Calculated properties

* Cu10Sb3 in P6_3/m: DFT-r2SCAN average Bader volume of Cu 12.3 Å^3, average Bader volume of Sb 20.6 Å^3
* U2Tl3NaS6 in C2/m: r²SCAN+rVV10 average Bader volume of Na 9.3 Å^3, average Bader volume of Tl 29.8 Å^3, average Bader volume of U 19.9 Å^3, average Bader volume of S 29.4 Å^3
* Ir3LaSi7 in R-3c: DFT-r2SCAN average Bader volume of La 18.0 Å^3, average Bader volume of Ir 21.4 Å^3, average Bader volume of Si 13.0 Å^3
* HfCu2Ca2S5 in C2/m: DFT-r2SCAN average Bader volume of Ca 13.5 Å^3, average Bader volume of Cu 12.7 Å^3, average Bader volume of Hf 12.2 Å^3, average Bader volume of S 25.7 Å^3
* AuPtLa2 in P2_1/m: DFT-r2SCAN average Bader volume of La 22.7 Å^3, average Bader volume of Pt 30.6 Å^3, average Bader volume of Au 30.2 Å^3
* ZnCu2 in I4_1/amd: DFT-r2SCAN average Bader volume of Cu 12.2 Å^3, average Bader volume of Zn 12.0 Å^3
* Pt9V2Mg in P4/mmm: DFT-r2SCAN average Bader volume of Mg 5.0 Å^3, average Bader volume of V 9.1 Å^3, average Bader volume of Pt 17.3 Å^3
* NpCoRbN3 in P-1: DFT-r2SCAN average Bader volume of Rb 26.6 Å^3, average Bader volume of Co 10.4 Å^3, average Bader volume of Np 17.1 Å^3, average Bader volume of N 16.2 Å^3
* NiHg2PoO6 in R-3: r²SCAN+U average Bader volume of Hg 17.4 Å^3, average Bader volume of Ni 8.7 Å^3, average Bader volume of Po 11.8 Å^3, average Bader volume of O 11.7 Å^3
* marinite Li2CoS2O8: r²SCAN+U average Bader volume of Li 3.0 Å^3, average Bader volume of Co 9.5 Å^3, average Bader volume of S 3.4 Å^3, average Bader volume of O 15.5 Å^3
* Zn2LaAs2 in P-3m1: DFT-r2SCAN average Bader volume of La 23.0 Å^3, average Bader volume of Zn 15.7 Å^3, average Bader volume of As 27.8 Å^3
* MoV4 in R-3m: DFT-r2SCAN average Bader volume of V 12.3 Å^3, average Bader volume of Mo 19.4 Å^3
* CsSb2Se4 in P-1: r²SCAN+rVV10 average Bader volume of Cs 36.3 Å^3, average Bader volume of Sb 25.0 Å^3, average Bader volume of Se 32.8 Å^3
* La2NiAu3Ga4 in P-4m2: DFT-r2SCAN average Bader volume of La 22.1 Å^3, average Bader volume of Ni 16.8 Å^3, average Bader volume of Au 25.3 Å^3, average Bader volume of Ga 15.9 Å^3
* Ag13Sb2 in P-1: DFT-r2SCAN average Bader volume of Ag 17.8 Å^3, average Bader volume of Sb 22.6 Å^3
* VPd3Te4 in R3m: r²SCAN+rVV10 average Bader volume of Pd 22.3 Å^3, average Bader volume of V 11.6 Å^3, average Bader volume of Te 33.4 Å^3
* Zr3MgSc2 in Cmcm: DFT-r2SCAN average Bader volume of Sc 16.4 Å^3, average Bader volume of Mg 12.9 Å^3, average Bader volume of Zr 32.0 Å^3
* ZnCa2SbP in P2_1/m: r²SCAN+rVV10 average Bader volume of Ca 15.1 Å^3, average Bader volume of Zn 20.1 Å^3, average Bader volume of Sb 47.0 Å^3, average Bader volume of P 33.9 Å^3
* NbW2Mo in F-43m: DFT-r2SCAN average Bader volume of Nb 13.7 Å^3, average Bader volume of W 17.7 Å^3, average Bader volume of Mo 15.9 Å^3
* CdTlKGeTe4 in I222: r²SCAN+rVV10 average Bader volume of K 20.4 Å^3, average Bader volume of Tl 30.4 Å^3, average Bader volume of Cd 22.3 Å^3, average Bader volume of Ge 19.5 Å^3, average Bader volume of Te 40.6 Å^3
* ZnLi4H6 in Cc: DFT-r2SCAN average Bader volume of Li 3.8 Å^3, average Bader volume of Zn 15.9 Å^3, average Bader volume of H 13.3 Å^3
* Tl4YCl7 in C2/m: r²SCAN+rVV10 average Bader volume of Tl 31.7 Å^3, average Bader volume of Y 13.6 Å^3, average Bader volume of Cl 31.8 Å^3
* BaCa2Au2 in I4/mmm: DFT-r2SCAN average Bader volume of Ba 32.1 Å^3, average Bader volume of Ca 16.9 Å^3, average Bader volume of Au 45.0 Å^3
* Na2HPO3·5H2O in Pmn21: r²SCAN+rVV10 average Bader volume of Na 8.6 Å^3, average Bader volume of H 2.6 Å^3, average Bader volume of P 3.7 Å^3, average Bader volume of O 18.7 Å^3